Calculated properties

[HSE06 hybrid DFT] C on O's site in a stack of monoclinic HfO2(010) between Pt(111) electrodes, 1.3 Å from the electrode's outer plane at interface 1, at a site bonded to 2 Hf + 1 Pt, 9.4×10¹³ per cm² (remark: one site in one model; the defect moves or rebonds away from this site; run without spin): number of Bader electrons that the electrode gains from the defect = 0.29, Bader charge of the C atom = -0.68 e
[LAK] interstitial Cl atom in a stack of amorphous SiO2 between two Ru(0001) electrodes, with 1.1 excess O atoms per nm², 1.9 Å from the electrode's outer plane at interface 1, 10.5×10¹³ per cm² (remark: one site in one model): number of Bader electrons that the electrode gains from the defect = -0.53, Bader charge of the Cl atom = -0.52 e
[DFT (PBEsol)] interstitial O atom in a stack of amorphous Al2O3 between two Mo(110) electrodes, with 6.2 excess O atoms per nm², 1.1 Å from the electrode's outer plane at interface 2, 8.9×10¹³ per cm² (remark: one site in one model): number of Bader electrons that the electrode gains from the defect = -0.99, Bader charge of the O atom = -1.29 e
[r2SCAN meta-GGA] N_O point defect in a-SiO2 sandwiched by Pt(111) contacts, 1.3 Å from the electrode's outer plane at interface 1, at a site bonded to 2 Pt + 1 Si, 9.9×10¹³ per cm² (remark: one site in one model): number of Bader electrons that the electrode gains from the defect = 0.00, length of the N atom's shortest bond, to Si = 1.78 Å, Bader charge of the N atom = -1.27 e
[r2SCAN meta-GGA] interstitial hydrogen in an amorphous HfO2 stack between TiN(111) electrodes, enriched by 5.2 O per nm², 0.9 Å from the electrode's outer plane at interface 1, 8.6×10¹³ per cm² (remark: one site in one model): number of Bader electrons that the electrode gains from the defect = -0.26, length of the H atom's shortest bond, to Ti = 1.91 Å, Bader charge of the H atom = -0.67 e
[HSE06 hybrid DFT] F_O in a stack of (010)-oriented m-ZrO2 between (001)-oriented TiN electrodes, 2.0 Å from the electrode's outer plane at interface 1, at a site bonded to 1 Ti + 2 Zr, 9.2×10¹³ per cm² (remark: one site in one model): number of Bader electrons that the electrode gains from the defect = 0.34, Bader charge of the F atom = -0.82 e
[r2SCAN meta-GGA] interstitial O atom in a stack of amorphous Al2O3 between two W(110) electrodes, with 6.2 excess O atoms per nm², 1.3 Å from the electrode's outer plane at interface 2, 8.8×10¹³ per cm² (remark: one site in one model): number of Bader electrons that the electrode gains from the defect = -1.11, length of the O atom's shortest bond, to Al = 1.82 Å, Bader charge of the O atom = -1.36 e
[HSE06 hybrid DFT] substitutional Cl_O in the a-HfO2-based stack between W(110) electrodes, O excess 6.2 nm⁻², 1.6 Å from the electrode's outer plane at interface 1, at a site bonded to 1 Hf + 2 W, 8.8×10¹³ per cm² (remark: one site in one model): number of Bader electrons that the electrode gains from the defect = 0.61, Bader charge of the Cl atom = -0.71 e
[r2SCAN meta-GGA] O vacancy in a stack of orthorhombic Hf0.5Zr0.5O2 between TiN(111) electrodes, 6.8 Å from the electrode's outer plane at interface 1, in the orthorhombic Hf0.5Zr0.5O2, at a site bonded to 1 Hf + 2 Zr, 6.3×10¹³ per cm² (remark: one site in one model): number of Bader electrons that the electrode gains from the defect = 0.02, shortest distance across the vacancy, Zr-Hf = 3.36 Å
[HSE06 hybrid DFT] Cl in place of O in a stack of (001) monoclinic HfO2 between (001) TaN electrodes, 2.2 Å from the electrode's outer plane at interface 1, at a site bonded to 2 Hf + 1 Ta, 7.5×10¹³ per cm² (remark: one site in one model): number of Bader electrons that the electrode gains from the defect = 0.27, Bader charge of the Cl atom = -0.76 e
[HSE06 hybrid DFT] O interstitial in a TiN(001)-electroded amorphous Ta2O5 stack with 5.2 extra O atoms per nm² of area, 1.8 Å from the electrode's outer plane at interface 2, 8.6×10¹³ per cm² (remark: one site in one model; includes another atom's leaving its site): number of Bader electrons that the electrode gains from the defect = -1.41, Bader charge of the O atom = -1.07 e
[DFT (PBEsol)] O vacancy in a stack of orthorhombic Hf0.5Zr0.5O2 between W(001) electrodes with 6.0 more O per nm², 1.4 Å from the electrode's outer plane at interface 2, at a site bonded to 1 Hf + 2 W, 7.5×10¹³ per cm² (remark: one site in one model; the defect moves or rebonds away from this site; includes another atom's leaving its site): number of Bader electrons that the electrode gains from the defect = 0.80
[DFT (PBEsol)] H in place of O in a stack of (001) monoclinic HfO2 between (001) Ti3AlC electrodes, 1.6 Å from the electrode's outer plane at interface 1, at a site bonded to 2 Hf + 1 Ti, 7.5×10¹³ per cm² (remark: one site in one model): number of Bader electrons that the electrode gains from the defect = -0.09, Bader charge of the H atom = -0.73 e
[r2SCAN meta-GGA] N on O's site in a stack of amorphous Al2O3 between TiN(001) electrodes with 5.2 more O per nm², 1.9 Å from the electrode's outer plane at interface 1, at a site bonded to 2 Al + 1 Ti, 8.6×10¹³ per cm² (remark: one site in one model): number of Bader electrons that the electrode gains from the defect = -0.23, length of the N atom's shortest bond, to Ti = 1.77 Å, Bader charge of the N atom = -1.81 e
[r2SCAN meta-GGA] V_O in a monoclinic-HfO2(001) stack between TaC(001) electrodes, 2.1 Å from the electrode's outer plane at interface 2, at a site bonded to 2 Hf + 1 Ta, 7.5×10¹³ per cm² (remark: one site in one model; includes another atom's leaving its site): number of Bader electrons that the electrode gains from the defect = 1.31, shortest distance across the vacancy, Hf-Ta = 3.41 Å
[LAK] O vacancy in W(110)/a-SiO2/W(110) with Δn_O = +1.8 nm⁻², 1.7 Å from the electrode's outer plane at interface 2, at a site bonded to 1 Si + 2 W, 8.8×10¹³ per cm² (remark: one site in one model): number of Bader electrons that the electrode gains from the defect = 0.46
[LAK] substitutional N_O in the a-SiO2-based stack between Mo(110) electrodes, O excess 1.8 nm⁻², 1.5 Å from the electrode's outer plane at interface 1, at a site bonded to 2 Mo + 1 Si, 8.9×10¹³ per cm² (remark: one site in one model): number of Bader electrons that the electrode gains from the defect = -0.38, Bader charge of the N atom = -1.89 e
[r2SCAN meta-GGA] Ru on Al's site in a stack of amorphous Al2O3 between Ru(0001) electrodes, 2.0 Å from the electrode's outer plane at interface 1, at a site bonded to 3 O + 2 Ru, 10.5×10¹³ per cm² (remark: one site in one model): number of Bader electrons that the electrode gains from the defect = -0.79, length of the Ru atom's shortest bond, to O = 2.02 Å, Bader charge of the Ru atom = 0.73 e
[LAK] Si on Hf's site in a stack of amorphous HfO2 between Ru(0001) electrodes, 3.0 Å from the electrode's outer plane at interface 1, at a site bonded to 5 O + 3 Ru, 10.5×10¹³ per cm² (remark: one site in one model; includes another atom's leaving its site): number of Bader electrons that the electrode gains from the defect = -0.17, Bader charge of the Si atom = 3.34 e